Calculated properties

compound  space group  functional  result
CuAuAl2Se4  I-4  PET-OMAD-S (machine-learned potential)  formation energy per atom -0.5 eV atom⁻¹
Y3LuSi4  Cm  r2SCAN meta-GGA  mean atomic volume 21 Å^3/atom